DFT results

[rev-vdW-DF2] *MoF6 → *MoF5 + *F over Mo(321) (remark: this method missed its lab check; it probably has a faster way to split; no saddle, as the path falls straight to the products; a reactant or product has no intact minimum; further bonds break past the saddle): maximum energy along the proposed reaction path, relative to the gas-phase reactant = -3.42 eV